ZrTaNb4N6 (space group P-6m2, #187)
functional: HSE06
theoretical band gap: 0.0 eV

SrRhGe3 (space group I4mm, #107), under an applied pressure of 2.5 GPa
functional: PBEsol
theoretical band gap: 0.0 eV

CrGaNb2O8 (space group C2/m, #12)
functional: PBEsol+DMFT
theoretical band gap: 2.4 eV

TiTaO4 (space group I4_1md, #109)
functional: HSE06
theoretical band gap: 1.8 eV

HgZn3SeTe3 (space group R3m, #160)
functional: GW (G0W0 from HSE06)
theoretical band gap: 1.0 eV

Bi3S3O2 (space group I4/mmm, #139), biaxial ε_∥ = +0.8%, (001) plane
functional: DSH
theoretical band gap: 0.8 eV

In2GaAlSb4 (space group R3m, #160)
functional: BLYP
theoretical band gap: 0.0 eV

Ba4RhAsBrCl (space group P2/m, #10), +1% [010] uniaxial strain
functional: HSE06
theoretical band gap: 1.2 eV